First-principles data

With EV93, we obtain for NaLaRuH6 (space group F-43m) an orientationally averaged effective hole mass (harmonic average) of 3.247 m0. Calculations on SrAl2Ga2S7 (space group P-1) with r2SCAN (remark: doubtful) yield an orientationally averaged effective hole mass (harmonic average) of 1.112 m0. Calculations on orthorhombic Cu2TlKCl4 (space group I222) with r2SCAN yield an orientationally averaged effective hole mass (harmonic average) of 1.677 m0. Calculations on rhombohedral TiAl2CaO6 (space group R-3) with mTASK (remark: doubtful) yield an orientationally averaged effective hole mass (harmonic average) of 1.046 m0.